{"formula": "methylated a-SiO2 (SiOCH model) with 2.8 Si-CH3 and 1.4 OH per nm²", "case": "inhibitor layer of phenylphosphonic acid (bound by PhPO3H2 + OH* → PC6H6O3* + H2O), A = 1.45 nm² per cell", "xc": "HSE06-D3(BJ)//r2SCAN+rVV10", "remark": "r2SCAN+rVV10 missed its lab check on layers' densities and losses; another form might fill its gaps; one patch of a glass that a learned potential made; the slab may have a lower form", "saturation coverage, until sites run out or further molecules gain over 0.5 eV less than the first [molecules per nm²]": 0.7}